Crystal  Space group  Method  Remark  net magnetization [Bohr magnetons per atom]
CaAl2Se4  Fddd  HSE06 hybrid DFT  -  0.00
YNiZn  Pnma  r2SCAN meta-GGA  -  0.00
BaMg3Ga2  C2/m  MS2  -  0.00
GaSi3C3N  Pm  r2SCANh  -  0.00
Zn2BeO3  Cmc21  r2SCAN+rVV10  -  0.00
Dy3NTe3  P21/c  r2SCAN+rVV10  4f moments left out  0.00
Ag2HgSiSe4  Pc  r2SCAN+rVV10  -  0.00
TiGeTe4  Cmc21  r2SCAN+D4  -  0.00
Ca5Pt2Sb  I4/mcm  r2SCAN meta-GGA  -  0.00
HgZnS2  R3m  r2SCAN meta-GGA  -  0.00
Be35WSe36  P3m1  r2SCAN meta-GGA  -  0.00
Ge2OsSi21O48  C2  r2SCAN meta-GGA  -  0.03
Cd16Zn7BeSe16S8  Pm  HSEsol  -  0.00
ScAlB4  P6/mmm  r2SCAN+rVV10  -  0.00
Mg2V3O8  P63mc  HSE06 hybrid DFT  the magnetic order is undecided  0.23
RbAuI3  C2/m  r2SCAN+rVV10  -  0.00
TmTa2Fe9  R-3m  r2SCAN meta-GGA  4f moments left out  1.53
Sr2Pd2Bi3  Cmcm  r2SCAN+rVV10  -  0.00
AgGeSiP3  Cm  r2SCAN meta-GGA  -  0.00
Sc27(CN)N26  I4mm  r2SCAN meta-GGA  -  0.00
InSbTe3  R3m  HSE06+D3  -  0.00
Li16Fe8B7CO32  C2  HSE06 hybrid DFT  the magnetic order is undecided  0.02
SnAsTe3  R3m  rev-vdW-DF2  -  0.00
LaAs2P3  P21/m  HSE06 hybrid DFT  -  0.00